Calculated properties

PBE+D3(BJ) run on Pt2SeTe, freestanding sheet (remark: doubtful) finished: work function Φ = 4.54 eV
DFT-PBE run on NbSe2, sheet, two layers, parallel, Se over Se finished: work function Φ = 5.53 eV
r2SCAN+rVV10 run on NbS2, freestanding sheet, two layers, turned 180°, S over a hollow finished: work function Φ = 6.26 eV
rev-vdW-DF2 run on C, freestanding sheet, two layers, parallel, C over a hollow (remark: doubtful) finished: work function Φ = 4.45 eV
DFT-r2SCAN run on TaS2, sheet finished: work function Φ = 6.03 eV
DFT (LDA) run on IrO2, sheet finished: work function Φ = 6.53 eV
PBE+D3(BJ) run on PtSeTe, freestanding sheet, two layers, parallel, Te over Te (remark: doubtful) finished: work function Φ = 5.07 eV
DFT-PBE run on SrPbPI, freestanding sheet, two layers, parallel, Pb over I (remark: doubtful) finished: work function Φ = 6.09 eV